DFT results

When a sheet of WTe2 is calculated with WC, the electron affinity is 3.47 eV.
When a free-standing 2D crystal of ordered TiSe$_{0.25}$S$_{1.75}$ (+1.5% uniaxial strain along the shortest lattice vector) is calculated with DFT (PBEsol) (remark: doubtful: the cells may differ in a second way, such as a distortion that only some of them made, so their differences needn't come from the stated change), the electron affinity is 5.66 eV.
We ran HSE03 on a sheet of PbO and found that its electron affinity is 1.85 eV.
When a free-standing 2D crystal of Cl$_{2}$Pb (lattice parameters set to PbBr$_{2}$ values) is calculated with HSE06@PBE, the electron affinity is 3.98 eV.
When a free-standing 2D crystal of BiS$_{3}$Sb (biaxial strain ε$_{∥}$ = -1.6%) is calculated with HSE06@PBE (remark: doubtful), the electron affinity is 4.92 eV.
When a sheet of Sb2SeTe2 (+1.5% uniaxial strain along a shortest lattice vector) is calculated with DFT (PBEsol) (remark: doubtful), the electron affinity is 4.25 eV.
When a sheet of BaBi2Te4 is calculated with PBEsol+SOC, the electron affinity is 4.99 eV.
We ran r2SCAN meta-GGA on a free-standing 2D crystal of BiSb$_{3}$Se$_{3}$Te$_{3}$ (remark: doubtful) and found that its electron affinity is 4.58 eV.
We ran rSCAN on a free-standing 2D crystal of Cl$_{2}$NbS$_{2}$ and found that its electron affinity is 4.05 eV.
We ran PBE+D3(BJ) on a free-standing 2D crystal of In$_{6}$SSe$_{5}$ (remark: doubtful) and found that its electron affinity is 4.25 eV.
We ran r2SCAN meta-GGA on a free-standing 2D crystal of PSi (biaxial strain ε$_{∥}$ = +1%) and found that its electron affinity is 3.97 eV.
We ran r2SCAN meta-GGA on a free-standing 2D crystal of S$_{2}$Se$_{4}$Sn$_{3}$ (uniaxially strained in-plane by +2%, normal to a shortest lattice vector) and found that its electron affinity is 5.36 eV.
When a free-standing 2D crystal of ordered W$_{0.5}$Mo$_{0.5}$S$_{2}$ (biaxial strain ε$_{∥}$ = +2%) is calculated with DFT (PBE), the electron affinity is 4.41 eV.
We ran HSE06@PBE on a free-standing 2D crystal of InS (lattice parameters set to InSe values) and found that its electron affinity is 4.64 eV.
When a free-standing 2D crystal of Sc$_{2}$SeTe$_{2}$ is calculated with optB88-vdW (remark: doubtful), the electron affinity is 4.40 eV.
When a free-standing 2D crystal of GeS$_{2}$Sb$_{2}$Te$_{2}$ (biaxial strain ε$_{∥}$ = +0.8%) is calculated with r2SCAN meta-GGA (remark: doubtful), the electron affinity is 5.57 eV.
We ran DFT-LDA on a free-standing 2D crystal of ordered Ge$_{0.5}$Sn$_{0.5}$SSe and found that its electron affinity is 5.81 eV.
When a free-standing 2D crystal of B$_{2}$NP (biaxial strain ε$_{∥}$ = -3%) is calculated with WC, the electron affinity is 3.06 eV.
We ran DFT (PBE) on a free-standing 2D crystal of Ge$_{2}$S$_{5}$SbSc (remark: doubtful) and found that its electron affinity is 4.38 eV.
We ran DFT (PBEsol) on a free-standing 2D crystal of GeS$_{6}$Sn$_{2}$ (lattice parameters set to Sn$_{2}$GeSe$_{6}$ values) and found that its electron affinity is 5.70 eV.
We ran HSE06 hybrid DFT on a free-standing 2D crystal of ordered WS$_{0.5}$Se$_{1.5}$ (remark: doubtful) and found that its electron affinity is 3.77 eV.
We ran DFT (PBE) on a sheet of HfSeTe (+4.8% biaxial strain in its plane) (remark: doubtful) and found that its electron affinity is 4.62 eV.
We ran DFT (PBEsol) on a sheet of GeS (-0.8% uniaxial strain in its plane, at right angles to a shortest lattice vector) and found that its electron affinity is 3.30 eV.
We ran DFT (PBEsol) on a free-standing 2D crystal of Bi$_{2}$GeTe$_{4}$ (remark: doubtful) and found that its electron affinity is 4.25 eV.